crystal, symmetry, theory, energy separation between the two highest valence bands [eV]
RbNaTe, "P4/nmm, #129", r2SCAN+rVV10, 0.00